DFT (PBEsol) gives BaHfSb2O8 (C2/m) (on the lattice of BaHfAs2O8) a m_e* of 0.46 mₑ.
MACE-MPA-0 (machine-learned potential) predicts that Sc3S (Cmcm) (+3% uniaxial strain along [010]) has a cell volume per atom of 20.5 Å³/atom.
DFT (LDA) gives NaAu₃TiTe₄ (P-43m) a m_e* of 0.21 mₑ.
DFT (r2SCAN) gives CuO (R3m) (+2.4% equibiaxial strain in (0001), other strain components zero) a DOS within ~0.2 eV of E_F of 1.259 states/eV per atom, a strain-induced change in total energy of 11.06 meV/atom and an average in-plane normal stress (+ tensile, − compressive) of 6.690 GPa.
MACE-MPA-0 (machine-learned potential) gives MnCu₂Zn (P4/mmm) ((001)-plane biaxial strain: -0.5%) (remark: doubtful: it relaxed to a cell whose proportions differ from the given one's by over 8%) a strain-induced change in total energy of 0.046 meV/atom and an average in-plane normal stress (+ tensile, − compressive) of -0.115 GPa.
DFT (r2SCAN) gives Ni₂AuIn (P4/mmm) a cell volume per atom of 14.5 Å³/atom.
DFT (LDA) predicts that HgVS2 (Pmc21) (spins alternating (100) planes) has a DOS within ~0.4 eV of E_F of 0.598 states/eV per atom and a maximum local spin moment of 0.167 μB.
DFT (PBEsol) predicts that BeHgSiSe₄ (I-4) has a cell volume per atom of 22.9 Å³/atom.